Computed values

Within r²SCAN, the Nb-Pd-Zn compound Nb₂Pd₉Zn in P4/mmm (remark: metallic, and in good metals electrons carry most of the heat) is found to have a bulk over shear modulus of 2.32, a longitudinal sound speed of 5.26 km/s, a transverse sound speed of 2.75 km/s, a mean sound speed of 3.08 km/s, a Debye temperature of 371 K and a minimum lattice thermal conductivity of 0.98 W/(m K).

Within r²SCAN, TbPtGe2 in Immm (remark: metallic, and in good metals electrons carry most of the heat) is found to have a bulk over shear modulus of 2.06, a longitudinal sound speed of 4.36 km/s, a transverse sound speed of 2.37 km/s, a mean sound speed of 2.64 km/s, a Debye temperature of 293 K and a minimum lattice thermal conductivity of 0.70 W/(m K).

Sn₂(PO₄)Cl (stannous chlorophosphate) in Ama2 was studied in r²SCAN, where its bulk over shear modulus equals 1.69, its longitudinal sound speed equals 3.79 km/s, its transverse sound speed equals 2.18 km/s, its mean sound speed equals 2.42 km/s, its Debye temperature equals 276 K and its minimum lattice thermal conductivity equals 0.66 W/(m K).

Within r²SCAN, the cesium sodium thallium fluoride Cs₂NaTlF₆ in Fm3̄m is found to have a bulk over shear modulus of 1.87, a longitudinal sound speed of 3.49 km/s, a transverse sound speed of 1.95 km/s, a mean sound speed of 2.17 km/s, a Debye temperature of 246 K and a minimum lattice thermal conductivity of 0.59 W/(m K).

Within r²SCAN, Y6AgS4 in Cmcm (remark: metallic, and in good metals electrons carry most of the heat) is found to have a bulk over shear modulus of 1.90, a longitudinal sound speed of 5.33 km/s, a transverse sound speed of 2.96 km/s, a mean sound speed of 3.30 km/s, a Debye temperature of 345 K and a minimum lattice thermal conductivity of 0.77 W/(m K).

Within r²SCAN, rock-salt tantalum(III) nitride (remark: metallic, and in good metals electrons carry most of the heat) is found to have a bulk over shear modulus of 3.03, a longitudinal sound speed of 5.78 km/s, a transverse sound speed of 2.77 km/s, a mean sound speed of 3.11 km/s, a Debye temperature of 422 K and a minimum lattice thermal conductivity of 1.3 W/(m K).

the Sr-Pd-Al compound Sr₃Pd₇Al₂ in R3̄m was studied in r²SCAN (remark: metallic, and in good metals electrons carry most of the heat), where its bulk over shear modulus equals 2.48, its longitudinal sound speed equals 4.30 km/s, its transverse sound speed equals 2.20 km/s, its mean sound speed equals 2.47 km/s, its Debye temperature equals 273 K and its minimum lattice thermal conductivity equals 0.67 W/(m K).

Within r²SCAN, Ag6GeO4(SeO4) in I41/amd is found to have a bulk over shear modulus of 3.44, a longitudinal sound speed of 3.98 km/s, a transverse sound speed of 1.82 km/s, a mean sound speed of 2.06 km/s, a Debye temperature of 252 K and a minimum lattice thermal conductivity of 0.72 W/(m K).

the yttrium copper aluminum silicide Y₂Cu₄AlSi₃ in P4̄m2 was studied in r²SCAN (remark: metallic, and in good metals electrons carry most of the heat), where its bulk over shear modulus equals 1.77, its longitudinal sound speed equals 6.09 km/s, its transverse sound speed equals 3.46 km/s, its mean sound speed equals 3.84 km/s, its Debye temperature equals 456 K and its minimum lattice thermal conductivity equals 1.1 W/(m K).

Within r²SCAN, the Mg-Ag compound MgAg₇ in Fm3̄m (remark: metallic, and in good metals electrons carry most of the heat) is found to have a bulk over shear modulus of 3.55, a longitudinal sound speed of 3.75 km/s, a transverse sound speed of 1.70 km/s, a mean sound speed of 1.92 km/s, a Debye temperature of 220 K and a minimum lattice thermal conductivity of 0.59 W/(m K).

the Mg-Rh-Ga compound Mg₃Rh₂Ga₂ in R3̄m was studied in r²SCAN (remark: metallic, and in good metals electrons carry most of the heat), where its bulk over shear modulus equals 2.46, its longitudinal sound speed equals 4.82 km/s, its transverse sound speed equals 2.47 km/s, its mean sound speed equals 2.77 km/s, its Debye temperature equals 325 K and its minimum lattice thermal conductivity equals 0.84 W/(m K).

Within r²SCAN, ZrNbCo in Fmmm (remark: metallic, and in good metals electrons carry most of the heat) is found to have a bulk over shear modulus of 4.32, a longitudinal sound speed of 5.15 km/s, a transverse sound speed of 2.17 km/s, a mean sound speed of 2.45 km/s, a Debye temperature of 286 K and a minimum lattice thermal conductivity of 0.81 W/(m K).

the niobium vanadium sulfide Nb₃VS₈ in R3̄m was studied in r²SCAN+rVV10 (remark: metallic, and in good metals electrons carry most of the heat), where its bulk over shear modulus equals 1.77, its longitudinal sound speed equals 4.22 km/s, its transverse sound speed equals 2.40 km/s, its mean sound speed equals 2.67 km/s, its Debye temperature equals 293 K and its minimum lattice thermal conductivity equals 0.69 W/(m K).

the Y-Rh-Zn compound Y₃RhZn₈ in R3m was studied in r²SCAN (remark: metallic, and in good metals electrons carry most of the heat), where its bulk over shear modulus equals 2.03, its longitudinal sound speed equals 4.34 km/s, its transverse sound speed equals 2.37 km/s, its mean sound speed equals 2.64 km/s, its Debye temperature equals 304 K and its minimum lattice thermal conductivity equals 0.75 W/(m K).

Within r²SCAN, the Ca-Ni-Ir compound CaNi₂Ir₃ in P6/mmm (remark: metallic, and in good metals electrons carry most of the heat) is found to have a bulk over shear modulus of 2.26, a longitudinal sound speed of 5.02 km/s, a transverse sound speed of 2.65 km/s, a mean sound speed of 2.96 km/s, a Debye temperature of 352 K and a minimum lattice thermal conductivity of 0.92 W/(m K).

SrNi₂Si₂N in I4/mmm was studied in r²SCAN (remark: metallic, and in good metals electrons carry most of the heat), where its bulk over shear modulus equals 2.18, its longitudinal sound speed equals 6.41 km/s, its transverse sound speed equals 3.42 km/s, its mean sound speed equals 3.82 km/s, its Debye temperature equals 467 K and its minimum lattice thermal conductivity equals 1.2 W/(m K).

Within r²SCAN, BaPd2Zn2 in I4/mmm (remark: metallic, and in good metals electrons carry most of the heat) is found to have a bulk over shear modulus of 3.26, a longitudinal sound speed of 3.59 km/s, a transverse sound speed of 1.67 km/s, a mean sound speed of 1.89 km/s, a Debye temperature of 203 K and a minimum lattice thermal conductivity of 0.50 W/(m K).

Within r²SCAN, the thallium chromium sulfide TlCrS₂ in R3m is found to have a bulk over shear modulus of 2.00, a longitudinal sound speed of 4.08 km/s, a transverse sound speed of 2.23 km/s, a mean sound speed of 2.49 km/s, a Debye temperature of 270 K and a minimum lattice thermal conductivity of 0.63 W/(m K).

Within r²SCAN, the Ta-Nb-W compound Ta₅NbW₆ in Immm (remark: metallic, and in good metals electrons carry most of the heat) is found to have a bulk over shear modulus of 3.48, a longitudinal sound speed of 4.51 km/s, a transverse sound speed of 2.05 km/s, a mean sound speed of 2.31 km/s, a Debye temperature of 269 K and a minimum lattice thermal conductivity of 0.73 W/(m K).

Within r²SCAN+rVV10, C₁₀H₁₆Cl₂N₄O₈ in P1̄ is found to have a bulk over shear modulus of 2.54, a longitudinal sound speed of 3.95 km/s, a transverse sound speed of 2.01 km/s, a mean sound speed of 2.25 km/s, a Debye temperature of 320 K and a minimum lattice thermal conductivity of 1.0 W/(m K).

the palladium gold antimonide PdAu₂Sb₆ in P3̄1m was studied in r²SCAN+rVV10 (remark: metallic, and in good metals electrons carry most of the heat), where its bulk over shear modulus equals 2.53, its longitudinal sound speed equals 3.76 km/s, its transverse sound speed equals 1.92 km/s, its mean sound speed equals 2.15 km/s, its Debye temperature equals 217 K and its minimum lattice thermal conductivity equals 0.49 W/(m K).

Ca2Cu3AuAl4 in P-4m2 was studied in r²SCAN (remark: metallic, and in good metals electrons carry most of the heat), where its bulk over shear modulus equals 2.46, its longitudinal sound speed equals 4.85 km/s, its transverse sound speed equals 2.49 km/s, its mean sound speed equals 2.79 km/s, its Debye temperature equals 315 K and its minimum lattice thermal conductivity equals 0.79 W/(m K).

Within r²SCAN, Pd3AuGa4 in R3 (remark: metallic, and in good metals electrons carry most of the heat) is found to have a bulk over shear modulus of 2.51, a longitudinal sound speed of 4.42 km/s, a transverse sound speed of 2.25 km/s, a mean sound speed of 2.53 km/s, a Debye temperature of 303 K and a minimum lattice thermal conductivity of 0.81 W/(m K).

Within r²SCAN, Mg₄Sb₂O₉ in P3̄c1 is found to have a bulk over shear modulus of 1.71, a longitudinal sound speed of 7.47 km/s, a transverse sound speed of 4.28 km/s, a mean sound speed of 4.76 km/s, a Debye temperature of 642 K and a minimum lattice thermal conductivity of 1.8 W/(m K).